With rev-vdW-DF2, we obtain for tmm adsorbed on Si-terminated tetragonal WSi2(112) (tmm: trimethylenemethane) a sum of net atomic Bader charges over the adsorbate of -1.13 e, a ΔΦ (after minus before adsorption) at one adsorbate per 1.24 nm² of -0.38 eV and a wavenumber of the stiffest harmonic adsorbate mode of 3136 cm-1. With r2SCAN+rVV10, we obtain for BuNH2 adsorbed on Si(100)-(2×1), with one OH and one H on each dimer, and every OH on the same side of the row (adsorbed without dissociation, 0.85/nm²) an adsorbate charge state from Bader charge analysis (net charge, electron gain negative) of 0.07 e and a vacuum level shift upon adsorption of -0.15 eV. With rev-vdW-DF2, we obtain for MoO(CH2CHCH2)* on Mo(321) a sum of net atomic Bader charges over the adsorbate of -1.52 e, a ΔΦ (after minus before adsorption) at one adsorbate per 1.11 nm² of -0.25 eV and a wavenumber of the stiffest harmonic adsorbate mode of 3047 cm-1. With rev-vdW-DF2, we obtain for SiCl2N(C(CH3)(NCH(CH3)2))(CH(CH3)2) adsorbed on the (110) surface of CoSi2 terminated by both Co and Si a sum of net atomic Bader charges over the adsorbate of -0.38 e, a ΔΦ (after minus before adsorption) at one adsorbate per 1.62 nm² of -0.98 eV and a wavenumber of the stiffest harmonic adsorbate mode of 3078 cm-1. With r2SCAN+rVV10, we obtain for SiMe3(NEt2) adsorbed on amorphous SiO2 with 4.1 OH per nm² (adsorbed without dissociation, 0.69/nm²) (remark: one small patch, and a learned potential made the glass; the surface is metastable, as it has a lower form; at best metastable, as a reacted form is lower in r2SCAN+rVV10) an adsorbate charge state from Bader charge analysis (net charge, electron gain negative) of 0.13 e and a vacuum level shift upon adsorption of -0.64 eV. Calculations on Ir(cyclo[C(CH2)CHCHCHCH])(cod) adsorbed on Ir(211) (cod: 1,5-cyclooctadiene) with rev-vdW-DF2 yield a sum of net atomic Bader charges over the adsorbate of -0.11 e, a ΔΦ (after minus before adsorption) at one adsorbate per 1.82 nm² of -1.12 eV and a wavenumber of the stiffest harmonic adsorbate mode of 3123 cm-1. Calculations on OH on clean Ta(110) (adsorbed without dissociation, 0.81/nm²) with r2SCAN+rVV10 (remark: at best metastable, as a reacted form is lower in r2SCAN+rVV10) yield an adsorbate charge state from Bader charge analysis (net charge, electron gain negative) of -0.73 e, a change in work function on adsorption (ΔΦ) of -0.39 eV and an absolute value of the Hirshfeld magnetic moment on the adsorbate of 0.00 μB. With r2SCAN+rVV10, we obtain for SiCl4 adsorbate on the (110) face of fluorinated rutile TiO2, 5.2 terminal F/nm² and 5.2 bridging F/nm² (adsorbed without dissociation, 0.87/nm²) (remark: the surface is metastable, as it has a lower form) an adsorbate charge state from Bader charge analysis (net charge, electron gain negative) of 0.03 e and a vacuum level shift upon adsorption of -0.06 eV. Calculations on Ni(EtCp) adsorbed on Al/Ni-terminated NiAl(110) with rev-vdW-DF2 yield a sum of net atomic Bader charges over the adsorbate of -0.64 e, a ΔΦ (after minus before adsorption) at one adsorbate per 0.94 nm² of -0.64 eV and a wavenumber of the stiffest harmonic adsorbate mode of 3147 cm-1. With rev-vdW-DF2, we obtain for Si-terminated HfSi(210) (lattice constants b < c < a) with adsorbed SiH3SiH (remark: an adsorbate has partly split) a sum of net atomic Bader charges over the adsorbate of -0.79 e, a ΔΦ (after minus before adsorption) at one adsorbate per 1.07 nm² of 0.36 eV and a wavenumber of the stiffest harmonic adsorbate mode of 2073 cm-1. Calculations on CH3NC(CH3)O* on Ru(10-15) with rev-vdW-DF2 yield a sum of net atomic Bader charges over the adsorbate of -0.45 e, a ΔΦ (after minus before adsorption) at one adsorbate per 1.35 nm² of -0.62 eV and a wavenumber of the stiffest harmonic adsorbate mode of 3067 cm-1. Calculations on N2O/m-ZrO2(-111) (clean surface) (adsorbed without dissociation, 0.75/nm²) with r2SCAN+rVV10 yield an adsorbate charge state from Bader charge analysis (net charge, electron gain negative) of 0.00 e and a vacuum level shift upon adsorption of -0.20 eV.